Simulation summary

| compound | symmetry | theory | computed bandgap [eV] |
|---|---|---|---|
| LiMgF3 (lithium magnesium fluoride) | No. 62 | HSE06 | 9.8 |
| VO (vanadium oxide) | No. 160 | r2SCAN+U | 2.2 |